Calculated properties

Ge2OF2 [P42/nmc]; DFT (r2SCAN) (remark: doubtful: it relaxed to a cell whose proportions differ from the given one's by over 8%); hole mass (harmonic mean over directions) 1.081 m_e
orthorhombic C4H12Si [Pnma], at 4 GPa; rMGGAC; calculated smallest direct gap 7.535 eV
tetragonal Mn5B2Ga [I4/mcm], on the lattice of Mn5B2Si; DFT (r2SCAN); magnetic moment 1.1 μB per atom
MgHf3N4 [I4/mmm]; WC; calculated band gap 0.0 eV
ZnV2O4 [R3m], spins ferromagnetic; vdW-DF2; density of states within about 0.4 eV of the Fermi level 0.476 states/eV per atom; spin polarisation near the Fermi level 97.51 %; largest spin moment on one atom 1.857 μB; vs measured: ZnV2O4 (spinel): ordered moment = 0.6 μB (for V, approximate, below Néel temperature)
tetragonal CuZn2GaTe4 [I-42m]; DFT (r2SCAN); calculated band gap 1.1 eV
monoclinic LiNCO [Pm]; rev-vdW-DF2; volume 11 Å³ per atom
monoclinic Ti2VMoC4 [C2/m]; DFT (r2SCAN); formation energy -0.7 eV per atom
tetragonal hafnium zirconate (HfZrO4) [P4/nmm]; HSE06+BSE; refractive index at 589 nm with excitons 2.236
monoclinic CH7N7O4 [Pc], +1.5% biaxial strain in the (001) plane, other dimensions held; r2SCAN+D3(BJ) (remark: doubtful); hole mass (harmonic mean over directions) 5.108 m_e
ψ-Au3In2, -0.8% biaxial strain in the (10-10) plane; hybrid DFT (HSE06); volume 21 Å³ per atom
orthorhombic InAlSe3 [Cmc21], +3% biaxial strain in the (010) plane, other dimensions held; r2SCAN+rVV10; calculated band gap 1.4 eV